Q: What does DFT (r2SCAN) give for Rh solute atom at the Σ9 (114) symmetric tilt grain boundary about the [1-10] axis in body-centred cubic Mo (solute on the Mo site 1.5 Å away from the interface plane, boundary area of 0.84 nm² per solute atom) (remark: this method missed its lab check)?
A: The dopant or impurity segregation energy, bulk Mo substitutional site as zero (negative if trapped) is -0.90 eV.